Simulation summary

Zn2SnO4 (P4122):Ti_Zn 12.5%, 3.1×10²¹ cm⁻³ (periodic dopant array (neutral), site among 6 O, lattice not relaxed for doping (undoped r2SCAN), site symmetry 2) was studied in r2SCAN (remark: not checked against measurements), where its mean nearest-neighbor distance of Ti equals 2.066 Å, its shortest nearest-neighbor distance of Ti equals 2.023 Å, its longest nearest-neighbor distance of Ti equals 2.144 Å, its displacement of Ti from the lattice site equals 0.03 Å, its magnetic moment per dopant equals 1.05 μB and its mean nearest-neighbor distance of the replaced atom in the undoped host equals 2.123 Å.